First-principles data

WMoS₄ [R3̄m] by r²SCAN+rVV10 => bulk elastic modulus 57 GPa
Y₃SbTe₂ [Immm] by r²SCAN+rVV10 => bulk elastic modulus 66 GPa
ScAl₃C₃ [P6₃/mmc] by HSE06 => min[E_CB2(k) − E_CB1(k)] for k near the CBM (HSE06, up to 5 eV) 0.13 eV, limited conduction-band DOS effective mass from HSE06 1.04 mₑ
MnV2F6 [C2/m], temperature: 300 by r²SCAN+U => four-phonon contribution to the total scattering rate of heat-carrying phonons at room temperature (BTE, r2SCAN+U) 12.6 %, MFP above which phonons contribute half of κ_L at room temperature from the Boltzmann transport equation with r²SCAN+U 17.6 nm
VSO₄ [Cmcm], temperature: 300 by Boltzmann equation in r²SCAN => mean relative spectral width of the phonon modes at room temperature from Boltzmann transport theory at the r²SCAN level 1.11 %, relative coherence contribution to the lattice thermal conductivity at room temperature (BTE, r2SCAN) 1.98 %
Na₂AuAs [Cmcm] by HSE06 => calculated band gap 0.69 eV
half-Heusler ZrPdGe [F4̄3m] by r²SCAN => calculated density 7.78 g/cc, ΔE vs. competing phases 98 meV/atom, E_coh 5.41 eV/atom
(310)-oriented cubic SrTaO₃ surface by r²SCAN => surface energy 1.16 J/m²
K₂InGaSn₄ [Cc] by r²SCAN => calculated density 5.00 g/cc, E_coh 2.76 eV/atom
MgGa₂GeN₄ [Pc] by r²SCAN => E_form -0.68 eV/atom
GeB₂As₄O₁₁ [C2] by HSE06 => high-frequency dielectric constant 2.04, min ω_opt(Γ) 5 1/cm, maximum phonon frequency ω_max at Γ (with NAC) 1443 1/cm
TiV₂O₇ [R3̄] by r²SCAN+U (remark: without LO-TO splitting) => ω_max(Γ) 1062 1/cm
ZnAl2Te4 [I-4] by r²SCAN => atomic volume 31.1 Å³/atom
YCrO4 [I41/a] by HSE06 => calculated minimum direct band gap 1.91 eV
Ag₂Mg₂CdSe₄ [R3̄m] by r²SCAN+rVV10 => atomic volume 21.1 Å³/atom
(101)-oriented VB₄ surface [Pnnm] by r²SCAN => E_vac − E_F 4.64 eV